First-principles data

With DFT (PBEsol), we obtain for SrPdAl2 (space group P21/m, no. 11) (remark: doubtful: it relaxed to a cell whose proportions differ from the given one's by over 8%) a heat of formation of -0.63 eV atom⁻¹.
With PET-MAD-S 1.6 (machine-learned potential), we obtain for Nb2W2CN2 (space group P1, no. 1) a heat of formation of -0.52 eV atom⁻¹.
Calculations on C2H10N2S5 (space group P21212, no. 18) with vdW-DF2 (remark: doubtful: it includes the strain energy of another functional's geometry) yield a heat of formation of -0.15 eV atom⁻¹.
With PET-OMAD-S (machine-learned potential), we obtain for HfTiSnS6 (space group P3m1) (remark: doubtful: it includes the strain energy of another functional's geometry) a heat of formation of -1.11 eV atom⁻¹.
Calculations on V2Ta2Mo3 (space group C2/m, no. 12) with LAK (remark: doubtful: it includes the strain energy of another functional's geometry) yield a heat of formation of -0.09 eV atom⁻¹.
Calculations on Sr4ZnCd (space group P4/nmm) with DFT (r2SCAN) (remark: doubtful: it includes the strain energy of another functional's geometry) yield a heat of formation of -0.18 eV atom⁻¹.
Calculations on KZr2PbO6 (space group C2/c) with mBEEF (remark: doubtful: it includes the strain energy of another functional's geometry) yield a heat of formation of -2.70 eV atom⁻¹.
Measurements on CrSi (P213) find a formation enthalpy of -53.3 kJ/mol (298 K, Knudsen effusion mass spectrometry). Calculations on chromium monosilicide (CrSi) (space group Pm-3m, no. 221) with RPA@PBEsol (remark: doubtful: it includes the strain energy of another functional's geometry) yield a heat of formation of 0.02 eV atom⁻¹.
With hybrid DFT (HSE06), we obtain for WCo2Ni (space group P4/mmm, no. 123) (remark: doubtful: it includes the strain energy of another functional's geometry) a heat of formation of 0.45 eV atom⁻¹.
Calculations on Rb5RhTeO2 (space group P4/mmm, no. 123) with DFT (r2SCAN) yield a heat of formation of -1.15 eV atom⁻¹.
With SevenNet-0 (machine-learned potential), we obtain for NaAlSiSe4 (space group I-4, no. 82) a heat of formation of -0.79 eV atom⁻¹.
With DFT (r2SCAN), we obtain for Zn2In2GaGe (space group P1, no. 1) a heat of formation of 0.11 eV atom⁻¹.
Calculations on TaPtSe4 (space group P2/m) with HSE06+D3(BJ) (remark: doubtful: it includes the strain energy of another functional's geometry) yield a heat of formation of -0.51 eV atom⁻¹.
Calculations on BaPbPCl (space group R3m) with optB88-vdW yield a heat of formation of -1.45 eV atom⁻¹.
With DFT (r2SCAN), we obtain for NbRuGe (space group P-6m2, no. 187) a heat of formation of -0.42 eV atom⁻¹.
With PET-OMAD-S+D3(BJ) (machine-learned potential), we obtain for Mg2Hg3SeSTe3 (space group C2221, no. 20) a heat of formation of -0.37 eV atom⁻¹.
Calculations on HgMg2S3 (space group P3m1, no. 156) with DFT (PBEsol) yield a heat of formation of -1.00 eV atom⁻¹.
With PET-OMat-S (machine-learned potential), we obtain for Hf4VSSe9 (space group P3m1, no. 156) (remark: doubtful: it includes the strain energy of another functional's geometry) a heat of formation of -1.18 eV atom⁻¹.
Calculations on Pt3Ag2Cu2 (space group I4mm, no. 107) with SevenNet-0 (machine-learned potential) yield a heat of formation of -0.01 eV atom⁻¹.
With hybrid DFT (HSE06), we obtain for Mg2TiSiN4 (space group Pmc21, no. 26) a heat of formation of -1.32 eV atom⁻¹.
Calculations on MnB4 (space group Immm) with RPA@PBEsol (remark: doubtful: it includes the strain energy of another functional's geometry) yield a heat of formation of -0.22 eV atom⁻¹.
Calculations on Zr2PdSi2 (space group C2/m, no. 12) with DFT-LDA (remark: doubtful: it includes the strain energy of another functional's geometry) yield a heat of formation of -1.01 eV atom⁻¹.
With RPA@r2SCAN, we obtain for BaHfSe3 (space group Amm2, no. 38) a heat of formation of -1.79 eV atom⁻¹.
With AM05, we obtain for Fe3Co3PdNi5 (space group Pmm2) (remark: doubtful: it includes the strain energy of another functional's geometry) a heat of formation of -0.02 eV atom⁻¹.